Computed values

We ran r2SCAN+rVV10 on a rutile TiO₂ supercell (8 formula units) containing 1 oxygen vacancy and 2 Sc substituting for Ti (lowest arrangement found, (110) film at 0% biaxial strain, space group Imm2) (remark: not checked against measurements; for one orientation of the dopants) and found that its CN_eff(Sc) is 6, its Δr_max(Sc) from the ideal site is 0.10 Å and its Δr_max(O) from the ideal site is 0.16 Å.

When a surface Ti atom (bonded to 5 N, and to Pt of the adsorbate; 0.2 Å above the adsorbate-free surface's top heavy atom) beside intact adsorbed Pt(MeCp)Me3 on clean TiN(100) surface (coverage 0.86 per nm²) is calculated with PBEsol ΔSCF on r2SCAN+rVV10 geometries (remark: its lab check passed, but had no case like this; partly dissociated, with a bond stretched by over 18%), the titanium 2p3/2 core-electron binding energy shift (ΔCEBE) from the same level in the substrate is 0.60 eV.